According to SevenNet-l3i5 (machine-learned potential), inverse perovskite AlTi3N (+2% uniaxial strain parallel to [110]) has a strain energy of 2.930 meV per atom and a uniaxial normal stress (compression negative) of 3.292 GPa. At the PET-MAD-S 1.6+D3(BJ) (machine-learned potential) level, ScInAlN3 in Cm (-1.2% biaxial strain in the (001) plane) shows a strain energy of 3.830 meV per atom and an average in-plane normal stress (+ tensile, − compressive) of -4.924 GPa. At the PET-OMat-S (machine-learned potential) level, hexagonal Ni5Sc in P6/mmm (uniaxial ε_[0001] = -2.4%, ε⊥ = 0) shows a strain energy of 7.771 meV per atom and a uniaxial normal stress (compression negative) of -8.291 GPa. According to SevenNet-0 (machine-learned potential), alpha-gallium(III) phosphate (ε_biax = -2.4% in the (0001) plane) has a strain energy of 3.310 meV per atom and an average in-plane normal stress (+ tensile, − compressive) of -1.685 GPa. According to PET-OMat-S (machine-learned potential), Pb2SnTiO6 in P4mm (-1.5% biaxial strain in the (001) plane) has a strain energy of 1.533 meV per atom and an average in-plane normal stress (+ tensile, − compressive) of -0.063 GPa. At the PET-OMat-S (machine-learned potential) level, NaGdO2 in I41/amd (+2% biaxial strain in the (001) plane) shows a strain energy of 6.763 meV per atom and an average in-plane normal stress (+ tensile, − compressive) of 3.682 GPa. According to PBE, trigonal ordered Ge0.5Si0.5C in P3m1 (ε_biax = +1% in the (0001) plane) has a strain energy of 3.505 meV per atom and an average in-plane normal stress (+ tensile, − compressive) of 4.953 GPa. At the rigid-ion Morse (force field) level, trigonal ZrSi3O8 in P3 (-0.8% uniaxial strain parallel to [0001]) shows a strain energy of 0.565 meV per atom and a uniaxial normal stress (compression negative) of -1.186 GPa. At the r2SCAN+rVV10 level, PbBr2 in Cmce (+3% biaxial strain in the (001) plane, other dimensions held) shows a strain energy of 7.302 meV per atom and an average in-plane normal stress (+ tensile, − compressive) of 1.072 GPa. According to WC, NbNO in I41md (+2% uniaxial strain along [110], other dimensions held) has a strain energy of 5.566 meV per atom and a uniaxial normal stress (compression negative) of 6.681 GPa. At the PBE level, AgCuAu2Sn2 in Immm (-1% biaxial strain in the (010) plane) (remark: doubtful) shows a strain energy of 1.381 meV per atom. According to r2SCAN, a two-dimensional crystal of ordered In0.75Ga0.25Se0.75S0.25 (biaxial in-plane strain ε = +1.5%) has a strain energy of 3.702 meV per atom and a mean normal membrane stress (tension positive) of 1.146 N/m. At the PET-MAD-S 1.6 (machine-learned potential) level, B2 ruthenium monosilicide (uniaxial ε_[001] = -4.5%, ε⊥ = 0) shows a strain energy of 38.21 meV per atom and a uniaxial normal stress (compression negative) of -23.19 GPa. At the vdW-DF-C09 level, PbSn4Se5 in I4/mmm (+2.25% uniaxial strain along [100], other dimensions held) shows a strain energy of 4.095 meV per atom and a uniaxial normal stress (compression negative) of 2.030 GPa. According to PET-OMAD-S (machine-learned potential), chalcopyrite copper gallium ditelluride (biaxially strained by +1.6% in the (001) plane, cell otherwise fixed) has a strain energy of 4.790 meV per atom and an average in-plane normal stress (+ tensile, − compressive) of 1.707 GPa. According to GFN1-xTB (tight binding), Sn6GeSi9 in R3m (-1% uniaxial strain along [11-20]) has a strain energy of 0.163 meV per atom and a uniaxial normal stress (compression negative) of -0.364 GPa. According to MACE-MPA-0 (machine-learned potential), tetragonal PdFe2Ru in P4/mmm (-0.8% uniaxial strain parallel to [100]) has a strain energy of 0.081 meV per atom and a uniaxial normal stress (compression negative) of -0.257 GPa. According to GFN1-xTB (tight binding), rhombohedral Bi2Te3 (dibismuth tritelluride) in R-3m (biaxially strained by +2.4% in the (0001) plane, cell otherwise fixed) has a strain energy of 12.70 meV per atom and an average in-plane normal stress (+ tensile, − compressive) of 2.529 GPa. According to SevenNet-l3i5 (machine-learned potential), tausonite (strontium titanium trioxide) (biaxially strained by +2.4% in the (001) plane, cell otherwise fixed) has a strain energy of 16.45 meV per atom and an average in-plane normal stress (+ tensile, − compressive) of 8.477 GPa. According to PBE+D3(BJ), Sb4S3Te3 in C2/m (+1.5% biaxial strain in the (100) plane, other dimensions held) has a strain energy of 3.738 meV per atom and an average in-plane normal stress (+ tensile, − compressive) of 1.408 GPa. At the PBEsol level, double perovskite TiCa2SiO6 (biaxially strained by +4.5% in the (001) plane, cell otherwise fixed) shows a strain energy of 55.51 meV per atom and an average in-plane normal stress (+ tensile, − compressive) of 17.38 GPa. According to PBE, orthorhombic Sn3CuAu2 in Cmc21 (biaxially strained by +2% in the (001) plane, cell otherwise fixed) (remark: doubtful) has a strain energy of 8.380 meV per atom. According to PBE+D3(BJ), rhombohedral Bi2Te2S in R-3m (biaxially strained by +1.6% in the (0001) plane, cell otherwise fixed) has a strain energy of 4.470 meV per atom and an average in-plane normal stress (+ tensile, − compressive) of 1.549 GPa. According to PET-OMAD-S (machine-learned potential), Nb2CN in P4/mmm (-0.5% biaxial strain in the (001) plane) has a strain energy of 1.240 meV per atom and an average in-plane normal stress (+ tensile, − compressive) of -3.754 GPa.